DFT-HSE06 predicts that wurtzite Si₀.₅Ge₀.₅ [P6₃mc] (remark: doubtful: it includes the strain energy of another functional's geometry) has a mixing enthalpy (reference states: Si and Ge, both in space group P63/mmc) of 21.77 meV per atom.

rev-vdW-DF2 gives ordered Si₀.₇₅Ge₀.₂₅ [P3m1] a mixing enthalpy (reference states: Si and Ge, both in space group P63/mmc) of 26.14 meV per atom.

GFN1-xTB (tight binding) predicts that ordered Si₀.₂₅Ge₀.₇₅ [P3m1] has a mixing enthalpy (reference states: Si and Ge, both in space group P63/mmc) of -32.04 meV per atom.